First-principles data

Q: What does HISS+SOC give for the (100) surface of SrMgHfPt2 (I-4m2) (8.7 Å film)?
A: The computed band gap is 0.00 eV.

Task: estimate the PET-OMat-S (machine-learned potential) result for neutral palladium on the scandium site (12-fold site) in Sc5Pd2Au (I4/mcm, no. 140) (relative to the pure elements, supercell of 32 atoms).
Answer: defect formation energy -0.39 eV

Q: What does rVV10 give for a 2D form of ZrSnS3Se (Pmn21, no. 31) (1-layer)?
A: The cleavage energy is 0.35 J/m².

Q: What does HSE06 give for the (11-20) surface of Sc4Au3In (R-3m) (4.8 Å film)?
A: The computed band gap is 0.00 eV.

Q: What does r²SCAN give for a (100)-oriented ScRhCu2 surface (I4/mmm, no. 139) (7.3 Å thin film)?
A: The mean distance to the nearest neighbour is 2.529 Å, the distance between the film's outermost nuclei is 5.613 Å and the shortest distance between two atoms is 2.494 Å.

Task: estimate the r²SCAN result for the (010) surface of MnFe4 (Fmmm) (3.9 Å film) (remark: doubtful: it includes the strain energy of another functional's geometry).
Answer: surface energy 2.65 J/m²

Task: estimate the PET-OMAD-S (machine-learned potential) result for Ti3Au3Zn3AlGa2 (P-1, no. 2).
Answer: energy of formation -0.39 eV per atom

Task: estimate the r²SCAN result for Ir3Cu4Al3 (P2/m, no. 10).
Answer: energy of formation -0.28 eV per atom

Task: estimate the HSE06 result for a (010)-oriented Ga2Al3P4As surface (Imm2, no. 44) (3.9 Å thin film).
Answer: electron affinity 3.45 eV

Task: estimate the PBEsol result for a (101) film of YAuBi2 (about 8 Å thick ({112} on the underlying tetragonal axes), with Sb for the outermost Bi).
Answer: computed band gap 0.00 eV

Task: estimate the HSE06 result for Zn2Cd2SSe2Te (Amm2) (remark: doubtful: it includes the strain energy of another functional's geometry).
Answer: energy of mixing from Cd4SSe2Te and Zn4SSe2Te in the Amm2 structure 14.78 meV/atom

Q: What does PBEsol give for RbTbS2 (R-3m)?
A: The largest spin moment on one atom is 5.865 μB.